Simulation summary

Calculations on the reaction Al(CH3CH(CH2)CH3)(Cp)* → Al(Cp)* + CH3CH(CH2)CH3* on Al/Sc-terminated Al3Sc(111) with harmonic transition-state theory on RPBE//rev-vdW-DF2 yield a decadic logarithm of the forward rate coefficient in s⁻¹ at 200 °C of 5.3, a decadic logarithm of the forward rate coefficient in s⁻¹ at 300 °C of 6.6, a decadic logarithm of the forward rate coefficient in s⁻¹ at 400 °C of 7.5 and a base-10 logarithm of the per-site reverse rate constant in s⁻¹ at 300 °C and unit coverages of 3.8.
Calculations on a Si vacancy near the interface of SiO2 on Si(001) under 1.5% biaxial compression (7.7 Å from interface 1 into the Si, bonded to 4 Si atoms) with r2SCAN (remark: one site in one model; shallow levels aren't counted) yield an equilibrium charge state at E_F = E_VBM of Si of 0.00 e and a stable charge q with the Fermi energy at the bottom of the Si conduction band of -1 e.
With rev-vdW-DF2, we obtain for adsorbed AlCl3 on bare W(110) (undissociated, 0.88 molecules/nm²) (remark: the same calculation in r2SCAN+rVV10 missed its lab check; at best metastable, as a reacted form is lower in r2SCAN+rVV10) an E_ad referenced to 0.5 Al2Cl6 of -1.82 eV.
Calculations on tetrakis(dimethylamido)hafnium adsorbed on Si0.5Ge0.5(100)-(2×1) slab with one H adsorbed on each atom of the surface dimers (lateral cell area: 1.22 nm²) with r²SCAN+rVV10 (remark: one random arrangement of the alloy) yield a change in the cell's dipole moment on adsorption (positive if its positive end points outward) of 0.15 e Å, a vibrational zero-point term in the adsorption energy of 0.02 eV and a harmonic adsorption entropy at 250 °C and 1 bar of -212 J/(mol K).
Calculations on gaseous WF5(NHMe)⁺ (doublet, cation of: pentafluoro(methylamido)tungsten) with ωB97X-D3(BJ) (remark: the ion is at best metastable) yield a highest Hirshfeld atomic spin density on any F atom of 0.01 and a Hirshfeld spin population on the methylamido ligand of 0.94.
With r²SCAN on r²SCAN+rVV10 geometries, we obtain for intact adsorbed BH3 on amorphous SiO2 surface at a coverage of 4.1 OH per nm² (surface concentration Γ = 0.69 nm⁻²) (remark: one small patch, and a learned potential made the glass; the surface is metastable, as it has a lower form; at best metastable, as a reacted form is lower) a ΔVL on adsorption with respect to the adsorbate-free substrate of 0.51 eV.
Calculations on the reaction Ti(CH3)2Cp2* → Ti(CH3)2(Cp)* + (Cp)* on Al-terminated Al3Ti(110) with RPBE//rev-vdW-DF2 (remark: it probably has a faster way to split; only an estimate, as no saddle converged) yield an E_TS − E(gas-phase reactant) of 2.22 eV.
Calculations on the gas-phase dissociative ionization e⁻ + Ir(CO)(N2) → Ir(N2)⁺ + CO + 2 e⁻ with B2GP-PLYP-D3(BJ)//ωB97X-D3(BJ) (remark: not checked against measurements) yield a thermodynamic threshold (T = 0 K) of 11.39 eV.